{"formula": "Li2PdBr6", "sg": "P-31m, #162", "xc": "r2SCAN+D3(BJ)", "m_e* [m0]": 2.04}
{"formula": "AcTlSe2", "sg": "R-3m, #166", "xc": "r2SCAN meta-GGA", "remark": "doubtful", "m_e* [m0]": 0.88}
{"formula": "ThTlAuS3", "sg": "Cmcm, #63", "xc": "WC", "m_e* [m0]": 0.49}
{"formula": "CaLaPTe", "sg": "R3m, #160", "xc": "HSE12", "m_e* [m0]": 0.36}
{"formula": "K2Au2ZrTe4", "sg": "C222, #21", "xc": "DFT (PBEsol)", "m_e* [m0]": 0.29}
{"formula": "K3NbO2SeS", "sg": "Cm, #8", "xc": "DFT (PBEsol)", "m_e* [m0]": 1.09}
{"formula": "PdTeO3", "sg": "P2_1/m, #11", "case": "isolated sheet, 1 ML", "xc": "HSE06 hybrid DFT", "m_e* [m0]": 1.23}
{"formula": "Al5GaP5As", "sg": "P1, #1", "xc": "r2SCAN meta-GGA", "m_e* [m0]": 0.32}
{"formula": "Ag2CdSiS3Te", "sg": "Cm, #8", "xc": "HSE06 hybrid DFT", "m_e* [m0]": 0.19}
{"formula": "K2AuI5", "sg": "C2/m, #12", "xc": "mBEEF", "m_e* [m0]": 0.19}
{"formula": "CaMgSbI", "sg": "R-3m, #166", "case": "isolated sheet, 1 ML", "xc": "rMS-RPBEl", "m_e* [m0]": 0.26}
{"formula": "RhPCl2", "sg": "P3m1, #156", "xc": "rVV10", "m_e* [m0]": 0.59}
{"formula": "Ba3Zn2NiO6", "sg": "C2, #5", "xc": "r2SCAN+rVV10", "m_e* [m0]": 0.80}
{"formula": "YGe2TaO8", "sg": "I-4m2", "xc": "DFT (PBEsol)", "remark": "doubtful", "m_e* [m0]": 1.53}
{"formula": "TiIrZnGa", "sg": "F-43m", "xc": "WC", "m_e* [m0]": 1.57}
{"formula": "Cs2I3BrF2", "sg": "I4mm", "xc": "DFT-LDA", "m_e* [m0]": 0.32}
{"formula": "ScSeCl", "sg": "Pmmn, #59", "case": "isolated sheet, 1 ML", "xc": "HISS", "m_e* [m0]": 1.79}
{"formula": "InSiO3", "sg": "P-31m, #162", "xc": "HISS", "m_e* [m0]": 0.41}
{"formula": "K4Mg4As2BiSb", "sg": "I4mm, #107", "xc": "r2SCAN+SOC", "m_e* [m0]": 0.17}
{"formula": "Zn5In2Te6Se2", "sg": "Cm, #8", "xc": "r2SCAN meta-GGA", "m_e* [m0]": 0.14}
{"formula": "Ag2GaBO4", "sg": "I-4, #82", "xc": "DFT (PBEsol)", "m_e* [m0]": 0.27}
{"formula": "Sn5SiN8", "sg": "Pm, #6", "xc": "MS2", "m_e* [m0]": 0.16}
{"formula": "Cu2InAlS4", "sg": "I-42m, #121", "xc": "WC", "m_e* [m0]": 0.16}
{"formula": "SrPb2Se3", "sg": "Immm, #71", "xc": "HSE06 hybrid DFT", "remark": "doubtful", "m_e* [m0]": 0.22}
{"formula": "Rb2Pt4Se3S3", "sg": "P1, #1", "xc": "HSE06 hybrid DFT", "m_e* [m0]": 0.43}
{"formula": "KAuCl2", "sg": "C2/m, #12", "xc": "WC", "m_e* [m0]": 0.71}
{"formula": "Cs2HOCl", "sg": "P2_1/m, #11", "xc": "r2SCAN meta-GGA", "m_e* [m0]": 0.41}
{"formula": "BaAgCuSeS", "sg": "C2/m", "xc": "r2SCAN+SOC", "remark": "doubtful", "m_e* [m0]": 0.51}
{"formula": "HRhS2", "sg": "Pmn2_1, #31", "case": "isolated sheet, 3-layer-thick film", "xc": "DFT-LDA", "remark": "doubtful", "m_e* [m0]": 0.19}
{"formula": "Ag4AlGa3S8", "sg": "C2, #5", "xc": "r2SCAN meta-GGA", "m_e* [m0]": 0.20}
{"formula": "Ge2HfTiO6", "sg": "R3m", "xc": "r2SCAN meta-GGA", "m_e* [m0]": 1.66}
{"formula": "Sr4SnO6", "sg": "R-3c, #167", "xc": "optPBE-vdW", "m_e* [m0]": 0.35}